Task: estimate the r²SCAN result for intermetallic Ta3W (Fm-3m, No. 225) (using the V3W cell parameters).
Answer: minimum optical phonon frequency ω_min at the Γ point (imaginary modes negative) 214.0 1/cm, λe-ph 0.484 and electronic MFP λe (T = 300 K) 10.46 nm

Q: What does GGA-PBEsol give for Cd3Hg2S4Te (R3m, No. 160) (remark: metallic, and in good metals electrons carry most of the heat; the lattice part leaves out scattering by electrons, so may be too high)?
A: The minimum optical phonon frequency ω_min at the Γ point (imaginary modes negative) is 17.08 1/cm, the Tr(κL)/3 at 300 K is 1.025 W/(m·K), the lattice thermal conductivity κ⊥ (normal to c) at 300 K is 1.363 W/(m·K) and the κl,avg (300 K, no isotope scattering) is 1.044 W/(m·K).

Q: What does r²SCAN give for In5AlP4Bi2 (P3m1, No. 156)?
A: The minimum optical phonon frequency ω_min at the Γ point (imaginary modes negative) is 16.75 1/cm.

Q: What does GGA-PBEsol give for the hafnium gallium carbide Hf2GaC (R-3m, No. 166) (uniaxial [11-20] strain of +1.5%, laterally clamped)?
A: The minimum optical phonon frequency ω_min at the Γ point (imaginary modes negative) is 114.5 1/cm.